Formula, Case, Theory, Remark, Stable net charge throughout the forbidden gap of the 4H polytype of SiC [e]
Si dangling bond (backed by three C) with added OH near the interface of nitrided SiO2 on the polar faces of 4H-SiC, "0.7 Å from interface 1 into the 4H-SiC, Si-face (0001) 4H-SiC in contact with nitrided SiO₂", HSE06, one site in one model; shallow levels aren't counted; a lower structure may be missing; its depth differs with its charge, 0.00